Computed values

## trigonal KAcFeH6 (space group No. 156)
DFT (PBEsol) results
VRH shear modulus G: 25.21 GPa
Hill-averaged Young's modulus: 62.40 GPa
elastic constant C11: 117.9 GPa
elastic constant C12: 34.17 GPa
elastic constant C13: 12.95 GPa

## orthorhombic ordered K0.25Cs0.75I (space group No. 65)
r2SCAN meta-GGA results
VRH shear modulus G: 4.72 GPa
Hill-averaged Young's modulus: 12.26 GPa
ν (Hill average): 0.298
isotropic aggregate V_P: 2.155 km/s
v_t (polycrystal): 1.156 km/s

## HfTaNb2O8 (space group C2/m)
PET-OMat-S (machine-learned potential) results
VRH shear modulus G: 83.61 GPa
Hill-averaged Young's modulus: 220.9 GPa
ν (Hill average): 0.321
isotropic aggregate V_P: 6.513 km/s
v_t (polycrystal): 3.343 km/s
Debye temperature derived from elastic moduli: 480.9 K

## NbPt6Sn (space group P4/mmm)
PET-OMat-S (machine-learned potential) results
VRH shear modulus G: 62.23 GPa
Hill-averaged Young's modulus: 169.6 GPa
elastic constant C11: 288.0 GPa
elastic constant C12: 170.0 GPa
elastic constant C13: 165.5 GPa
elastic constant C33: 274.0 GPa

## tetragonal Hf4ZrN4 (space group No. 87)
PET-MAD-S 1.6 (machine-learned potential) results
VRH shear modulus G: 135.8 GPa
Hill-averaged Young's modulus: 335.0 GPa
elastic constant C11: 415.2 GPa
elastic constant C12: 114.4 GPa
elastic constant C13: 88.37 GPa
elastic constant C33: 474.8 GPa

## monoclinic Ni2Ag3Cu2 (space group No. 12)
EAM (force field) results
VRH shear modulus G: 20.27 GPa
Hill-averaged Young's modulus: 57.41 GPa
ν (Hill average): 0.416
isotropic aggregate V_P: 3.870 km/s
v_t (polycrystal): 1.469 km/s
Debye temperature derived from elastic moduli: 204.2 K

## tetragonal Lu3O4At (space group No. 123)
PET-MAD-S 1.6 (machine-learned potential) results
VRH shear modulus G: 41.94 GPa
Hill-averaged Young's modulus: 104.4 GPa
elastic constant C11: 200.2 GPa
elastic constant C12: 67.54 GPa
elastic constant C13: 11.92 GPa
elastic constant C33: 93.96 GPa

## tetragonal YCo2As2 (space group No. 139)
PET-OMat-S (machine-learned potential) results
VRH shear modulus G: 58.39 GPa
Hill-averaged Young's modulus: 149.8 GPa
elastic constant C11: 208.3 GPa
elastic constant C12: 64.41 GPa
elastic constant C13: 79.53 GPa
elastic constant C33: 172.7 GPa

## tetragonal LaKF4 (space group No. 123), at the lattice parameters of LaAgF4
PET-MAD-S 1.6 (machine-learned potential) results
VRH shear modulus G: 33.28 GPa
Hill-averaged Young's modulus: 87.67 GPa
elastic constant C11: 153.1 GPa
elastic constant C12: 55.47 GPa
elastic constant C13: 53.75 GPa
elastic constant C33: 101.8 GPa

## MnNi2P (space group P4/mmm)
PET-OMat-S (machine-learned potential) results
VRH shear modulus G: 66.41 GPa
Hill-averaged Young's modulus: 175.1 GPa
elastic constant C11: 207.8 GPa
elastic constant C12: 111.6 GPa
elastic constant C13: 136.5 GPa
elastic constant C33: 299.8 GPa

## tetragonal IrCu4Al5 (space group No. 123)
PET-OMat-S (machine-learned potential) results
remark: doubtful: it relaxed to a cell whose proportions differ from the given one's by over 8%
VRH shear modulus G: 26.48 GPa
Hill-averaged Young's modulus: 74.54 GPa
elastic constant C11: 135.5 GPa
elastic constant C12: 131.8 GPa
elastic constant C13: 131.8 GPa
elastic constant C33: 159.4 GPa

## HfOI2 (space group R3m)
rev-vdW-DF2 results
VRH shear modulus G: 21.75 GPa
Hill-averaged Young's modulus: 56.55 GPa
elastic constant C11: 157.6 GPa
elastic constant C12: 76.77 GPa
elastic constant C13: 9.90 GPa

## tetragonal K2GeBr6 (space group No. 87)
r2SCAN meta-GGA results
VRH shear modulus G: 5.34 GPa
Hill-averaged Young's modulus: 14.25 GPa
elastic constant C11: 24.79 GPa
elastic constant C12: 5.52 GPa
elastic constant C13: 11.97 GPa

## rhombohedral Ba3Bi2 (space group No. 167)
DFT (PBEsol) results
VRH shear modulus G: 5.73 GPa
Hill-averaged Young's modulus: 15.78 GPa
elastic constant C11: 32.73 GPa
elastic constant C12: 21.40 GPa
elastic constant C13: 17.35 GPa

## monoclinic wolframite ScNbO4
DFT (PBEsol) results
VRH shear modulus G: 65.39 GPa
Hill-averaged Young's modulus: 174.4 GPa
ν (Hill average): 0.333
isotropic aggregate V_P: 7.348 km/s
v_t (polycrystal): 3.674 km/s

## cubic ReO3
PET-MAD-S 1.6 (machine-learned potential) results
VRH shear modulus G: 130.5 GPa
Hill-averaged Young's modulus: 334.3 GPa
ν (Hill average): 0.281
isotropic aggregate V_P: 7.611 km/s
v_t (polycrystal): 4.200 km/s
Debye temperature derived from elastic moduli: 590.4 K
measured: shear modulus = 110.4 GPa (cubic, 300 K, Hill average from single-crystal elastic constants, ultrasonic pulse), Poisson's ratio = 0.212 (cubic, 300 K, Hill average from single-crystal elastic constants, ultrasonic pulse), Debye temperature = 460 K (ReO3 type, calorimetric, from low-temperature specific heat)

## rhombohedral Cd2Mg5S7 (space group No. 160)
PET-OMat-S (machine-learned potential) results
VRH shear modulus G: 18.60 GPa
Hill-averaged Young's modulus: 50.06 GPa
elastic constant C11: 80.02 GPa
elastic constant C12: 45.17 GPa
elastic constant C13: 37.12 GPa
elastic constant C33: 86.68 GPa

## triclinic InAu3O6 (space group No. 2)
MACE-MPA-0+D3(BJ) (machine-learned potential) results
VRH shear modulus G: 27.70 GPa
Hill-averaged Young's modulus: 75.07 GPa
ν (Hill average): 0.355
isotropic aggregate V_P: 3.596 km/s
v_t (polycrystal): 1.704 km/s
Debye temperature derived from elastic moduli: 237.1 K

## cubic Ba4Fe (space group No. 221)
DFT-LDA results
remark: doubtful
VRH shear modulus G: 8.46 GPa
Hill-averaged Young's modulus: 22.10 GPa
elastic constant C11: 25.91 GPa
elastic constant C12: 15.66 GPa
elastic constant C44: 11.83 GPa
ν (Hill average): 0.307

## C5H4I2OS2 (space group C2/c)
SevenNet-0+D3(BJ) (machine-learned potential) results
VRH shear modulus G: 6.21 GPa
Hill-averaged Young's modulus: 16.49 GPa
ν (Hill average): 0.328

## Li2CaPH (space group Cmcm)
SevenNet-0 (machine-learned potential) results
VRH shear modulus G: 31.32 GPa
Hill-averaged Young's modulus: 77.17 GPa
ν (Hill average): 0.232
isotropic aggregate V_P: 6.986 km/s
v_t (polycrystal): 4.126 km/s
Debye temperature derived from elastic moduli: 545.7 K

## Mg2CdHgTe4 (space group I-4)
PET-OMat-S (machine-learned potential) results
VRH shear modulus G: 11.81 GPa
Hill-averaged Young's modulus: 31.90 GPa
elastic constant C11: 44.02 GPa
elastic constant C12: 30.90 GPa
elastic constant C13: 31.05 GPa
elastic constant C33: 46.19 GPa

## trigonal TiTa2Mo6 (space group No. 162)
SevenNet-0 (machine-learned potential) results
VRH shear modulus G: 39.52 GPa
Hill-averaged Young's modulus: 112.0 GPa
elastic constant C11: 285.7 GPa
elastic constant C12: 212.1 GPa
elastic constant C13: 184.5 GPa
elastic constant C33: 298.1 GPa

## trigonal SrPbMgH6 (space group No. 156)
PET-MAD-S 1.6 (machine-learned potential) results
VRH shear modulus G: 16.15 GPa
Hill-averaged Young's modulus: 41.13 GPa
elastic constant C11: 53.19 GPa
elastic constant C12: 20.75 GPa
elastic constant C13: 15.19 GPa
elastic constant C33: 64.09 GPa